Computed values

Task: estimate the r2SCAN+rVV10 result for SiF4 on Ir(111) precovered with 0.25 ML O in fcc sites, (2×2) cell (coverage 0.98 per nm², intact).
Answer: closest-contact distance between adsorbate F and surface Ir atoms not bonded to each other 2.88 Å and maximum change in Si–F bond length upon adsorption 0.011 Å